DFT results

At the r2SCAN+rVV10 level, the reaction O-H* + HfCp(OMe)3 → O-Hf(OMe)3* + CpH (HfCp(OMe)3 = (cyclopentadienyl)trimethoxohafnium) at a full inhibitor layer of acetic acid (bound by AcOH + OH* → C2H3O2* + H2O; 6.7 per nm²), less one molecule per cell, on amorphous HfO2 with 6.7 OH/nm² (slab cell with a surface area of 1.19 nm²) (remark: not checked against measurements; a surface atom is drawn up, over an unknown barrier; an unconfirmed saddle; one patch of a glass that a learned potential made) shows a transition-state energy (relative to the separated reactants) of 0.70 eV, an activation barrier (from the adsorbed state) of 1.61 eV and a shift of the transition-state energy by the inhibitor (inhibited less uninhibited surface, each at its best site) of 2.36 eV.